Calculated properties

Q: What does rev-vdW-DF2 give for AlH(CH3)2 adsorbed on the Al/Rh-terminated (110) surface of RhAl precovered with Al at 15.8 nm⁻² (in-plane cell area 1.01 nm²)?
A: The q_Bader(ads) is -0.29 e, the Δφ on adsorption is 0.16 eV and the harmonic ν_max of the adsorbate is 2999 cm^-1.